- adsorbed layer of C atoms on Si-terminated tetragonal MoSi<sub>2</sub>(112), slab area 1.24 × 10⁻¹⁴ cm² per cell: optB88-vdW//rev-vdW-DF2 (remark: not checked against measurements; the surface itself rearranges; may be far too high, as forms that rebuild the surface were set aside) adlayer formation energy per adsorbate at 7.3/nm², with gaseous CH<sub>4</sub> and H<sub>2</sub> as reference states 2.26 eV, adlayer formation energy per adsorbate at 8.9/nm², with gaseous CH<sub>4</sub> and H<sub>2</sub> as reference states 2.33 eV